Computed values

Formula  Symmetry  System  Method  r2SCAN molecular adsorption energy of NH3 [eV]
Nb2Ta2Ti (110) surface  No. 139  -  r²SCAN  -1.11
Ga2Ag2ZrHf (11-20) surface  No. 187  -  r²SCAN  -1.27
Hf2MoTl  Fm-3m  (110) surface  r²SCAN  -1.21
Sc3SiS2 (010) surface  No. 71  -  r²SCAN  -0.95